Computed values

With r2SCAN, we obtain for an O atom (bonded to 1 In, 1 Ga and 1 Zn; 2.83 Å from the defect) at interstitial H (charge -1; as H on metal; nearest metals Ga at 1.6 Å, Ga at 2.1 Å, Zn at 3.3 Å, In at 3.3 Å and Ga at 3.3 Å) in amorphous InGaZnO4 (remark: not checked against measurements; a learned potential made the glass; usually not the lowest form at this charge; without the cell's charged background, about 0.2 eV higher per unit of positive charge; with the core hole its sign may differ) an initial-state O 1s core-level binding energy shift relative to the O average in the defect-free film of -0.23 eV and an initial-state ΔBE(O 1s) vs. the same atom without the defect of 0.10 eV.